Simulation summary

According to rev-vdW-DF2, the band of the antisymmetric N-H stretch of NH2 bonded to Hf and Si (one mode per cell) at the reacting site after the step N-H* + HfCl4 → N-HfCl3* + HCl on α-cristobalite SiO2(101) with 4.9 NH2 per nm² (1.6 nm² cell) (remark: one of several forms of this termination; the product may have lower forms) has a bond length averaged over the stretching bonds of 1.029 angstrom.
According to GGA-PBEsol, the band of the symmetric C-H stretch of CH3 bonded to C (one mode per cell) at the reacting site after the step O-H* + ZnEt2 → O-ZnEt* + C2H6 on hydroxylated (-111) surface of monoclinic HfO2 with 2.3 terminal OH/nm² and 2.3 bridging OH/nm² (1.3 nm² cell) (remark: the product may have lower forms) has a bond length averaged over the stretching bonds of 1.107 angstrom.
According to rev-vdW-DF2, the band of the Si-C stretch of CH2 bonded to C and Si (mixed with the skeletal bend at Si bonded to C, two Cl and Si; one mode per cell) at the reacting site after the step Si-H* + Si(nPr)Cl3 → Si-Si(nPr)Cl2* + HCl on hydrogen-terminated silicon (100)-(2×1) with one hydrogen atom at each end of every dimer (1.2 nm² cell) (remark: the product may have lower forms) has a bond length averaged over the stretching bonds of 1.873 angstrom.
At the rev-vdW-DF2 level, the band of the C-H stretch of CH3 bonded to N (mixed with the antisymmetric C-H stretch of CH3 bonded to N; the 2nd highest in wavenumber of 3 such; 3 modes per cell) at the reacting site after the step N-H* + Hf(NMe2)4 → N-Hf(NMe2)3* + HNMe2 on β-phase Si3N4 (0001) surface with areal densities of 6.0 NH2/nm² and 6.0 NH/nm² (1.5 nm² cell) (remark: the product may have lower forms) shows a bond length averaged over the stretching bonds of 1.112 angstrom.